According to r²SCAN, TlBa₆Lu₂Ta₃O₁₈ (C2/m) has a volume of 15 Å³/atom.